Simulation summary

At the DD-RSH-CAM level, a C-for-S substitution in Ge4SeS3 in #2 (an ordered alloy, on the 2i site with 3 Ge neighbours at a mean 2.43 Å) shows a distance from the C atom to its nearest neighbour, S (charge +4) of 1.76 Å, a displacement of the C atom from the lattice site (charge +4) of 3.20 Å, a distance from the C atom to its nearest neighbour, Ge (charge 0) of 1.83 Å, a displacement of the C atom from the lattice site (charge 0) of 0.52 Å, a distance from the C atom to its nearest neighbour, Ge (charge -1) of 1.99 Å and a displacement of the C atom from the lattice site (charge -1) of 0.30 Å.
According to DD-RSH-CAM, a Re-for-Al substitution in ScAl7N8 in #8 (an ordered alloy, on the 2a site with 4 N neighbours at a mean 1.91 Å) has a zero phonon line (electron capture at charge +2) of 3.22 eV, a relaxation energy (electron capture at charge +2) of 0.69 eV, a mean phonon energy (electron capture at charge +2) of 87 meV, a lower bound on the Huang Rhys factor (electron capture at charge +2) of 7.9, a classical barrier to nonradiative capture (electron capture at charge +2) of 2.32 eV and an emission peak if radiative (electron capture at charge +2) of 2.53 eV.
At the optB88-vdW on rev-vdW-DF2 geometries level, an ordered monolayer of the carboxylic acid C19H38O2 (R-COOH → RCOO* + ½ H2, R = octadecyl) on unmodified platinum (111) (remark: this kind of calculation missed its lab check) shows a packing density with the lowest energy per molecule (out of 3.75, 4.28 and 5) of 4.28 molecules/nm².
According to harmonic transition-state theory on RPBE//rev-vdW-DF2, the dissociation of adsorbed Mo(CH2CHCH2)4 into adsorbed Mo(CH2CHCH2)3(CH2CHCH) and H on O-precovered Mo(110) (11.4 O atoms per nm²) (1.75 nm² cell) (remark: the layer has a lower arrangement that the search missed; the layer rearranges into a higher form than its reference, and a lower one may exist; a lower path may have been missed; may be too fast, as any rise to the separated fragments isn't counted; the reactant is unbound in this method, so this means little) has a log10 of the forward rate constant in s⁻¹ (200 °C) of -4.3, a log10 of the forward rate constant in s⁻¹ (300 °C) of -1.2 and a log10 of the forward rate constant in s⁻¹ (400 °C) of 1.0.
At the r2SCAN+rVV10 level, nonpolar layered hexagonal Al0.67Sc0.33N with its layers held flat and titanium substituting for 8.33% of the cations and carbon for 8.33% of the anions (stress-free, one quasi-random Al28Sc16Ti4C4N44 cell) shows a volume per cation site of 22.26 Å³ and a c/a ratio of 1.250.
According to HSE06 on r2SCAN geometries, ZnSe (F-43m) with N on 6.25% of the Se sites (1.4×10²¹ cm⁻³) (periodic array of neutral dopants, at the undoped r2SCAN lattice, no spin-orbit coupling) (remark: not checked against measurements) has a shift of the valence band edge on doping (aligned at the host's cores) of 0.068 eV, a spectral weight kept by the valence band edge of 93 %, a share of the valence band edge on N of 4.8 %, a shift of the conduction band edge on doping (aligned at the host's cores) of -0.204 eV, a spectral weight kept by the conduction band edge of 94 % and a share of the conduction band edge on N of 4.3 %.
At the r2SCAN ΔSCF level, Cd on Ga's site next to interstitial H in wurtzite GaN in P63mc (charge 0, atom: N with 1 H at 1.03 Å, 3 Ga at 1.99 to 2.00 Å and 1 Cd at 2.36 Å, 1.0 Å from the defect) (remark: such values missed their lab check) shows a core-level N 1s binding-energy shift (relative to the perfect crystal) of 0.93 eV, an initial-state part of the N 1s shift (relative to the perfect crystal) of 0.61 eV and a final-state (screening) part of the N 1s shift (relative to the perfect crystal) of 0.32 eV.
At the DD-PBE0 on HSE06 geometries level, N on O's site next to Y on Zr's site in monoclinic ZrO2 in P21/c (charge +1, spin 1/2, on the O site with 3 Zr at a mean 2.09 Å, about C1 symmetry, nucleus: Y with 6 O at 2.17 to 2.32 Å and 1 N at 3.02 Å, part of the defect, 3.02 Å from the atom with the most spin) (remark: the isotropic part lacks core polarization) shows an isotropic ⁸⁹Y hyperfine coupling a of 0.07 MHz and an axial ⁸⁹Y hyperfine coupling b (A∥ = a + 2b) of -0.09 MHz.
At the RPBE on r2SCAN geometries level, Ta-site In in amorphous Ir45Ta55 (mean over sites) (remark: not checked against measurements; a learned potential made the glass; only 2 sites gave a value) shows a substitution energy (against bulk In and bulk Ta) of 1.40 eV.
According to rev-vdW-DF2, the band of the O-H stretch of hydrogen-bonded OH bonded to two Hf (one mode per cell) at the reacting site before the step O-H* + O-Hf(OH)3* → (O)2Hf(OH)2* + H2O (earlier: HfCl4 binds at O-H and loses Cl as HCl, then H2O replaces the grafted group's Cl with OH, releasing HCl (three times)) on (-111) facet of monoclinic HfO2 hydroxylated to 2.3 terminal and 2.3 bridging OH sites per nm² (1.3 nm² cell) (remark: such values missed their lab check in r2SCAN+rVV10) has a harmonic wavenumber of 2882 cm-1.
At the DD-PBE0 on HSE06 geometries level, an As-site vacancy neighboring a Ga-on-As antisite defect in zinc-blende gallium monoarsenide (charge +2, spin 1/2, about Cs symmetry, nucleus: Ga with 4 Ga at 2.35 to 2.46 Å, part of the defect and with the most spin) (remark: probably depends on the cell's size; the isotropic part lacks core polarization) shows an isotropic ⁶⁹Ga hyperfine coupling a of -64.1 MHz and an axial ⁶⁹Ga hyperfine coupling b (A∥ = a + 2b) of 68.0 MHz.
According to r2SCAN on r2SCAN+rVV10 geometries, a C atom (bonded to 3 C) of intact adsorbed Pt(MeCp)Me3 on Ge(100)-p(2×2) (clean, buckled dimers) (coverage 0.78 per nm²) (remark: partly dissociated, with a bond stretched by over 18%; at best metastable, as a reacted form is lower; less sure, as electrons probably drifted into a level that the hole pulls down) has a Bader charge of C (with the core hole, counting its charge) of -1.21 e and an adsorbate's gain of Bader electrons with the core hole (which overstates the charge transfer) of 0.35.
According to r2SCAN, germanium (space group Fd-3m) substitutionally doped with beryllium to 6.8×10²⁰ atoms/cm³ (1.56 atomic percent) (periodic array of neutral dopants, at the undoped r2SCAN lattice, no spin-orbit coupling, conduction band edge taken at L) (remark: not checked against measurements) has a shift on doping of the lowest level into which the conduction band edge splits of 0.018 eV, a spectral weight of the lowest level into which the conduction band edge splits of 8 %, a shift on doping of the second-lowest level into which the conduction band edge splits of 0.064 eV, a spectral weight of the second-lowest level into which the conduction band edge splits of 74 %, a shift on doping of the third-lowest level into which the conduction band edge splits of 0.282 eV and a spectral weight of the third-lowest level into which the conduction band edge splits of 14 %.
At the optB88-vdW//rev-vdW-DF2 level, CH3CH2I* on Ir(111) at an acac precoverage of 3.1 nm⁻² (1.61 nm² cell, acac: acetylacetonate) (remark: the same calculation in rev-vdW-DF2 missed its lab check on clean surfaces; the layer has a lower arrangement that the search missed; the search may have missed a lower arrangement of the layer; the clean surface's cell may differ in width; it binds differently on the clean surface) shows a change in adsorption energy from the clean surface (positive if weaker) of 0.63 eV.
At the LC-ωPBE-D3(BJ)/SMD//B3LYP-D4 level, Si–N bond cleavage by aqueous OH⁻ in the silicon nitride cluster model Si(OH)3-NHSiH3 (6 further explicit waters, etchant at 1 mol/L, associative path) (remark: this method missed its lab check; ωB97M-V's Si-N barriers are far below those from measured etch rates) shows a Gibbs energy barrier at 25 °C (largest rise from the reactants or any minimum reached first) of 62.5 kJ/mol and a log10 of the Eyring rate per bond in s⁻¹ (25 °C, 1 mol/L of etchant) of 1.8.
According to r2SCAN, an In atom (bonded to 6 O at 2.10 to 2.20 Å) in amorphous In-Ga-Zn oxide (In:Ga:Zn = 1:4:1) (defect-free, quenched sample 3) (remark: such values missed their lab check, which had only other elements; a learned potential made the glass) has a quadrupole coupling C_Q of ¹¹⁵In of 87 MHz and a field-gradient asymmetry η of 0.24.
At the PBEsol level, an isolated Al adatom at the A step of stepped Ti(0001) (square microfacet) shows a distance to the nearest Ti atom (at the step's foot) of 2.70 Å and a magnitude of its Hirshfeld spin moment (at the step's foot) of 0.01 μB.
According to binary-encounter-Bethe (BEB) theory on G0W0 levels//ωB97X-D3(BJ), gaseous IrF3(NH2) (name: amidotrifluoroiridium) (remark: not checked against measurements) has a total electron-impact ionization cross section at 12 eV of 0.126 Å², a total electron-impact ionization cross section at 15 eV of 0.801 Å², a total electron-impact ionization cross section at 20 eV of 2.86 Å², a total electron-impact ionization cross section at 30 eV of 6.42 Å², a total electron-impact ionization cross section at 50 eV of 9.92 Å² and a total electron-impact ionization cross section at 70 eV of 11.2 Å².
According to PBEsol, the band of the in-plane vibration of H bonded to three Co (the higher in wavenumber of 2 such; one mode per cell) at the reacting site after the step EtSH → SEt* + H* (EtSH dissociates at a bond to H) on Co(0001) (clean) (0.8 nm² cell) (remark: not checked against measurements; the product may have lower forms) has an infrared intensity (per cell, field normal to the surface) of 0.0 km/mol.
According to rev-vdW-DF2, the process that consumes W(C6H6)2(g), 2 SiCl4(g) and 4 H2(g) to deposit WSi2(s) and evolve 2 C6H6(g) and 8 HCl(g) (remark: this method missed its lab check, putting depositions too far uphill) has a reaction free energy with each gas at 1 bar (200 °C) of 0.19 eV and a reaction free energy with each gas at 1 bar (300 °C) of -0.29 eV.
According to HSE06, O_i near the SiO2/4H-SiC interface on the polar c-plane faces (4.6 Å into the 4H-SiC from interface 1, the Si face, (0001), of 4H-SiC against SiO2, bonded to 1 C + 1 Si at charge 0, bonded to 3 Si at charge -2) (remark: one site in one model; this method missed its lab check) has a transition level above valence band of 4H-SiC (0/-2) of 2.92 eV, a transition level below conduction band of 4H-SiC (0/-2) of 0.22 eV, a transition level above valence band of amorphous SiO2 (0/-2) of 5.03 eV and a transition level below conduction band of amorphous SiO2 (0/-2) of 2.45 eV.
At the PBEsol on rescaled r2SCAN geometries level, the Mo-F pair (Mo on Ru's site and F off-centre on a vacant Ru site) in Ru in P63/mmc (96-site supercell) (remark: the same calculation in r2SCAN missed its lab check on indium's pairs in Cu and Ag; may include binding to the vacancy beside F; the interaction reaches far, so further shells and periodic images may matter) shows a binding energy (of the most stable configuration found, positive if they attract) of 0.447 eV.
According to rev-vdW-DF2 with HSE06 band edges, a W-for-Al substitution in Al2SbAs in #115 (an ordered alloy, with the pure elements as reservoirs) (remark: not checked against measurements) has a formation energy with Fermi level in mid gap of 3.97 eV and a most stable charge with Fermi level in mid gap of 1 e.
At the r2SCAN level, an O atom (bonded to 1 In, 1 Ga and 2 Zn; 2.91 Å from the defect) at an O vacancy (charge +2; the missing O was bonded to 2 In, 1 Ga and 1 Zn; nearest metals In at 2.0 Å, Ga at 2.1 Å, In at 2.6 Å, Zn at 2.8 Å and Zn at 3.2 Å) in amorphous indium gallium zinc oxide with an atomic ratio of In:Ga:Zn = 3:1:2 (remark: such values missed their lab check; a learned potential made the glass; includes a lasting rearrangement of the glass) shows a quadrupole coupling C_Q of ¹⁷O of 3.58 MHz and a field-gradient asymmetry η of 0.42.
At the HSE06 on r2SCAN geometries level, an O atom (bonded to 1 In and 4 Zn at 1.93 to 2.33 Å) in amorphous indium zinc oxide with an atomic In:Zn ratio of 1:5 (defect-free, quenched sample 3) (remark: such values missed their lab check; a learned potential made the glass) shows a quadrupole coupling C_Q of ¹⁷O of -1.56 MHz.
At the r2SCAN ΔSCF level, Te on As's site next to interstitial H in zinc-blende AlAs in F-43m (charge 0, atom: Al with 1 H at 1.67 Å, 3 As at 2.43 Å and 1 Te at 3.13 Å, 1.7 Å from the defect) (remark: such values missed their lab check, which had only other elements; one k-point can split like atoms by about 0.3 eV) shows a core-level Al 2p binding-energy shift (relative to the perfect crystal) of -0.35 eV, an initial-state part of the Al 2p shift (relative to the perfect crystal) of -0.38 eV and a final-state (screening) part of the Al 2p shift (relative to the perfect crystal) of 0.03 eV.
According to binary-encounter-Bethe (BEB) theory on G0W0 levels//ωB97X-D3(BJ), gaseous C2H5I (name: iodoethane) (remark: not checked against measurements) has an electron-impact ionization rate coefficient (Maxwellian electrons, kT = 2 eV) of 5.2e-16 m³/s, an electron-impact ionization rate coefficient (Maxwellian electrons, kT = 3 eV) of 3.7e-15 m³/s, an electron-impact ionization rate coefficient (Maxwellian electrons, kT = 5 eV) of 2.1e-14 m³/s and an electron-impact ionization rate coefficient (Maxwellian electrons, kT = 10 eV) of 9.4e-14 m³/s.
At the r2SCAN molecular dynamics level, the recoil ejection of W from the surface of bare WC(0001), ending in W (kick along the outward normal to the W atom, which has 3 W-C bonds to the surface and is outermost, 0.88 nm² cell at 0 K, one trajectory after a recoil of 13.21 eV) shows a force pulling the W back (at 15.29 fs) of 7.67 eV/Å, a force pulling the W back (at 30.88 fs) of 5.13 eV/Å, a force pulling the W back (at 49.08 fs) of 2.67 eV/Å, a force pulling the W back (at 72.47 fs) of 3.06 eV/Å, a force pulling the W back (at 98.46 fs) of 2.81 eV/Å and a force pulling the W back (at 129.66 fs) of 1.94 eV/Å.
According to G₀W₀@r2SCAN + r2SCAN relaxation energies, Rh on Al's site in luzonite Ga3AlAs4 in P-43m (an ordered alloy) (remark: less sure for a partly filled d or f shell; a lower state may be missing; a charge may not be stable; a doubtful quasiparticle; not converged with the cell's size; not checked against measurements) has a transition level above valence band (+1/0) of 0.73 eV.
At the LAK on r2SCAN geometries level, a Zn atom (bonded to 4 O; 3.61 Å from the defect) at an O vacancy (charge +2; the missing O was bonded to 3 In and 1 Ga; nearest metals In at 2.2 Å, In at 2.3 Å, Ga at 2.4 Å, In at 2.5 Å and In at 3.3 Å) in amorphous indium gallium zinc oxide with an atomic ratio of In:Ga:Zn = 2:1:1 (remark: such values missed their lab check; a learned potential made the glass; the sign means little, as η is near 1) shows a quadrupole coupling C_Q of ⁶⁷Zn of -16.2 MHz.
At the non-spin-polarized r2SCAN+rVV10//rev-vdW-DF2 level, the reaction SiBrN(CH3)2* → SiN(CH3)2* + Br* on tetragonal MoSi2(110) (remark: the same calculation in rev-vdW-DF2 missed its lab check; these minima needn't be the lowest) shows a forward barrier from the local minimum just before the transition state of 0.009 eV and a reverse barrier from the local minimum just after the transition state of 0.345 eV.
At the HSE06 level, interstitial O near the interface of SiO2 on Si(110) (9.3 Å into the Si from interface 1, bonded to 2 Si at charge 0) (remark: one site in one model) shows a net spin moment (charge state 0) of 0.00 μB, a length of the O atom's shortest bond, to Si (charge state 0) of 1.614 Å and an intrinsic atomic orbital (IAO) charge of the O atom (charge state 0) of -0.92 e.